We ran HSE06 on Ag1 Al2 Au2 Mg1 in P3̄m1, No. 164 (remark: doubtful: it includes the strain energy of another functional's geometry) and found that its energy of formation is -0.37 eV per atom.
We ran HSE06 on Fe5 Ga1 in Cmmm, No. 65 and found that its energy of formation is -0.10 eV per atom.
When As1 Bi1 Ca4 O1 in I4mm, No. 107 is calculated with vdW-DF, the energy of formation is -1.81 eV per atom.
We ran r2SCAN+rVV10 on Ca4 Co2 N4 Ni1 Pt1 in Fmmm, No. 69 (remark: doubtful: it includes the strain energy of another functional's geometry) and found that its energy of formation is -0.76 eV per atom.
When Ba2 Pb1 S1 Se3 Sn1 in Pm, No. 6 is calculated with PBEsol, the energy of formation is -1.25 eV per atom.
When Ag1 Li1 Te1 in F4̄3m, No. 216 is calculated with PBEsol, the energy of formation is -0.53 eV per atom.
When Al2 Sr1 Te4 in P4/nbm, No. 125 is calculated with LDA, the energy of formation is -0.84 eV per atom.
When Bi1 Ca2 Mg2 P2 Sb1 Sr2 in Cm, No. 8 is calculated with AM05 (remark: doubtful: it includes the strain energy of another functional's geometry), the energy of formation is -0.94 eV per atom.
We ran MS-PBEl on F6 Fe1 Pb1 in Fm3̄m, No. 225 (remark: doubtful: it includes the strain energy of another functional's geometry) and found that its energy of formation is -2.01 eV per atom.
We ran HSE06 on Cl6 Pb1 Rh1 in R3̄m, No. 166 (remark: doubtful: it includes the strain energy of another functional's geometry) and found that its energy of formation is -0.78 eV per atom.
We ran GAM on Cs1 Ga1 H4 in F4̄3m, No. 216 and found that its energy of formation is -0.15 eV per atom.
We ran vdW-DF-C09 on GaAl2P2N in Imm2 (remark: doubtful: it includes the strain energy of another functional's geometry) and found that its energy of formation is -0.56 eV per atom.
We ran r2SCAN on Ga2ZnGeO6 in R3 and found that its energy of formation is -1.90 eV per atom.
When Mo1 Ru2 Ti3 in Cmmm, No. 65 is calculated with PBEsol, the energy of formation is -0.53 eV per atom.
We ran rev-vdW-DF2 on chalcopyrite lithium gallium selenide and found that its energy of formation is -0.90 eV per atom.
We ran PBEsol on B1 Ni2 Rh3 Ti3 in P6̄2m, No. 189 and found that its energy of formation is -0.74 eV per atom.
We ran r2SCAN on BaLaN in P4/nmm and found that its energy of formation is -0.87 eV per atom.
When selenium dioxide in Ima2, No. 46 is calculated with HSE06 (remark: doubtful: it includes the strain energy of another functional's geometry), the energy of formation is -0.54 eV per atom. Experiment gives SeO2 (tetragonal, P42/mbc) a formation enthalpy of -225.1 kJ/mol, or -0.7777 eV/atom (298 K).
When Ge7 Sn9 in P3m1, No. 156 is calculated with PBEsol+SOC (remark: doubtful: it includes the strain energy of another functional's geometry), the energy of formation is 0.05 eV per atom.
We ran PET-OMat-S (machine-learned potential) on CaCrMnP2 in I-4m2 and found that its energy of formation is -0.74 eV per atom.
We ran r2SCAN+rVV10 on Ag1 Au1 Ni3 Sn1 in R3m, No. 160 and found that its energy of formation is 0.13 eV per atom.
When Al2 C2 Ca1 in P3̄m1, No. 164 is calculated with mBEEF, the energy of formation is -0.39 eV per atom.
When Al6 Nb1 Ti4 W1 in C2/m, No. 12 is calculated with HSE06, the energy of formation is -0.37 eV per atom.
We ran r2SCAN on As2 Cd1 Cs1 K2 Rb1 in R3m, No. 160 and found that its energy of formation is -0.54 eV per atom.
When Cu1 Ru1 Ta4 W4 in Cmmm, No. 65 is calculated with PBEsol, the energy of formation is -0.04 eV per atom.
When Zr2FeHg in P4/mmm is calculated with HSE06 (remark: doubtful: it relaxed to a cell whose proportions differ from the given one's by over 8%), the energy of formation is -0.15 eV per atom.
When Br6 Sr1 Ti1 in R3̄m, No. 166 is calculated with rev-vdW-DF2, the energy of formation is -1.72 eV per atom.
We ran HSE06 on P1 Rh1 Ta1 in P6̄2m, No. 189 (remark: doubtful: it includes the strain energy of another functional's geometry) and found that its energy of formation is -1.00 eV per atom.
We ran r2SCAN+rVV10 on Au1 Ni1 Te1 in F4̄3m, No. 216 and found that its energy of formation is 0.02 eV per atom.
We ran r2SCAN on H2 Ni1 Ti2 in I4/mmm, No. 139 and found that its energy of formation is -0.43 eV per atom.
We ran MACE-MPA-0 (machine-learned potential) on Ba2CaAl in P4/mmm and found that its energy of formation is -0.03 eV per atom.
We ran PBEsol on C1 Cu1 Ir1 La2 in P4/mmm, No. 123 and found that its energy of formation is -0.31 eV per atom.